Simulation summary

* diamond-cubic germanium, substitutional H impurity (HGe), q = -3, off-site relaxation to a geometry resembling H_i + neighboring vacancy: r²SCAN (remark: rough, as its electronic state depends on the k-points) distance from H to Ge (the nearest Ge among the neighbors of H and of its starting site) 1.55 Å, distance from H to Ge (the 2nd to 4th nearest Ge among the neighbors of H and of its starting site) 2.56 Å, distance from H to Ge (the 5th to 7th nearest Ge among the neighbors of H and of its starting site) 3.26 Å